Simulation summary

r²SCAN+rVV10 gives the band of the symmetric Sn-H stretch of SnH3 bonded to Si (one mode per cell) at the reacting site after the step SnH4(g) → SnH3* + H* (at an adatom and the nearest rest atom (bare Si and bare Si)) on clean Si(111)-2×2 with adatoms (1.5 nm² cell) (remark: the product may have lower forms) a harmonic frequency ω of 1893 1/cm, an anharmonic frequency (Morse estimate) of 1828 1/cm and a harmonic frequency with H replaced by D of 1341 1/cm.